Calculated properties

r²SCAN gives an In atom (neighbours O at 1.97, 2.01, 2.07 and 2.20 Å; nearest metal Ga at 2.75 Å; 3.32 Å from the defect) at an O vacancy (charge +2; the missing O was bonded to 2 In and 1 Zn; nearest metals Zn at 2.8 Å, In at 2.9 Å, Zn at 3.2 Å, In at 3.3 Å and Ga at 3.6 Å) in low-density a-InGaZnO4 (ρ = 5.53 g/cm³) (remark: such values missed their lab check, which had only other elements; a learned potential made the glass) a ¹¹⁵In quadrupolar coupling constant C_Q of 403 MHz and an EFG asymmetry parameter η of 0.16.